First-principles data

| formula | space group | case | theory | remark | result |
|---|---|---|---|---|---|
| bare InAs(110) | - | reaction MeOH → OMe* + H* (dissociative adsorption), 1.57 nm² cell | transition-state theory on rev-vdW-DF2//r2SCAN+rVV10 | r2SCAN+rVV10 missed its lab check on barriers | log10 of the rate of crossing the barrier in s⁻¹ (from the gas at 1 Torr, per free site, 100 °C) -5.9; log10 of the rate of crossing the barrier in s⁻¹ (from the gas at 1 Torr, per free site, 200 °C) -4.3; log10 of the rate of crossing the barrier in s⁻¹ (from the gas at 1 Torr, per free site, 300 °C) -3.2; log10 of the rate of crossing the barrier in s⁻¹ (from the gas at 1 Torr, per free site, 400 °C) -2.4; log10 of the rate constant of crossing the barrier in s⁻¹ (from the adsorbed state, 100 °C) -4.7; log10 of the rate constant of crossing the barrier in s⁻¹ (from the adsorbed state, 200 °C) -1.1 |
| amorphous ternary oxide containing gallium and zinc in a mole ratio of 1 to 1 | - | Zn atom (bonded to 4 O; 3.10 Å from the defect) at interstitial H (charge +1; as a hydroxyl; nearest metals Ga at 2.4 Å, Ga at 2.5 Å, Zn at 2.8 Å, Zn at 2.8 Å and Ga at 3.0 Å) | r2SCAN | not checked against measurements; a learned potential made the glass; without the cell's charged background, about 0.2 eV higher per unit of positive charge; with the core hole its sign may differ | initial-state Zn 1s binding-energy shift (relative to its element's mean in the defect-free film) -0.12 eV; initial-state Zn 1s binding-energy shift (relative to the same atom without the defect) 0.11 eV |
| cubic scandia | Ia3̄ | F_O-Mg_Sc, minimum-energy configuration at every charge state | HSE06 | not checked against measurements | relaxation volume (charge 0) -0.9 Å³; slope of the formation energy with tensile biaxial strain in the (001) plane (charge 0, minimum over orientations) 6 meV/%; slope of the formation energy with tensile biaxial strain in the (001) plane (charge 0, maximum over orientations) 18 meV/%; slope of the formation energy with tensile strain under uniaxial stress along [110] (charge 0, minimum over orientations) -4 meV/%; slope of the formation energy with tensile strain under uniaxial stress along [110] (charge 0, maximum over orientations) 11 meV/% |
| Ru(0001), with a quarter layer of O in hcp hollows (2×2) | - | band of the rock of CH3 bonded to Pt (6 modes per cell) at the reacting site after the step Pt(MeCp)Me3 → C9H15Pt* + H* (Pt(MeCp)Me3 dissociates at a C-H bond of the ring's methyl), 1.0 nm² cell | rev-vdW-DF2 | such values missed their lab check in r2SCAN+rVV10; the product may have lower forms | harmonic wavenumber (intensity-weighted mean) 849 cm-1 |